We ran DD-PBE0 on HSE06 geometries on Ni substituting for Ti (Ni_Ti) in anatase TiO2 (charge -2, spin 1, about D2d symmetry, nucleus: Ni with 6 O at 2.01 to 2.09 Å, part of the defect and with the most spin) (remark: transition-metal guests' couplings missed their lab check; the orbital term is left out, and may be large) and found that its ⁶¹Ni anisotropic hyperfine coupling (A∥ − A_iso)/2 is 0.14 MHz.

We ran PBEsol on HSE06 geometries on the S–Ni complex (S_Si–Ni_i) in diamond cubic Si in No. 227 (charge +1, spin 1/2, about C1 symmetry, nucleus: Ni with 1 S at 2.22 Å and 5 Si at 2.28 to 2.57 Å, part of the defect and with the most spin) (remark: transition-metal guests' couplings missed their lab check; the orbital term is left out, and may be large) and found that its ⁶¹Ni anisotropic hyperfine coupling (A∥ − A_iso)/2 is 9.33 MHz.